With SevenNet-l3i5 (machine-learned potential), we obtain for LiAg₂Bi [Fm3̄m] a ΔEf of -0.16 eV per atom.
Calculations on K2CuGaCl6 [Fm-3m] with GGA-PBEsol yield a ΔEf of -1.36 eV per atom.
With PET-OMat-S (machine-learned potential), we obtain for SnP [I4mm] a ΔEf of -0.01 eV per atom.
With PET-MAD-S 1.6 (machine-learned potential), we obtain for Na2In2S3 [C2/m] a ΔEf of -1.06 eV per atom.
Calculations on Ag₂AuSn [Fm3̄m] with GGA-PBE yield a ΔEf of 0.00 eV per atom.
With LDA, we obtain for SnSi3O8 [P3] (remark: doubtful: it includes the strain energy of another functional's geometry) a ΔEf of -2.63 eV per atom.
Calculations on SnSi₅ [C2/m] with GGA-PBEsol yield a ΔEf of 0.07 eV per atom.
With GGA-PBEsol, we obtain for MnFeTi2O6 [R3] (remark: not the ground state) a ΔEf of -2.34 eV per atom.
Calculations on Ta₂W₃Nb [Cmm2] with MACE-MPA-0 (machine-learned potential) yield a ΔEf of -0.02 eV per atom.
Calculations on YScB₂S₆ [R3̄] with r²SCAN yield a ΔEf of -1.34 eV per atom.
Calculations on ZnAg₂Ge [Fm3̄m] with SCAN yield a ΔEf of 0.19 eV per atom.
Calculations on YScBN3 [I4mm] with LDA yield a ΔEf of -1.07 eV per atom.
With r²SCAN, we obtain for Cd₃HgSe₄ [Pm] (remark: doubtful: it includes the strain energy of another functional's geometry) a ΔEf of -0.61 eV per atom.
With PW91, we obtain for In4AlP3Sb2 [Cm] (remark: doubtful: it includes the strain energy of another functional's geometry) a ΔEf of -0.20 eV per atom.
Calculations on Pb₄S₃Se [P2/c] with SevenNet-l3i5 (machine-learned potential) yield a ΔEf of -0.55 eV per atom.
Calculations on Pd₂GaSb [Pmn2₁] with GGA-PBE (remark: doubtful: it includes the strain energy of another functional's geometry) yield a ΔEf of -0.50 eV per atom.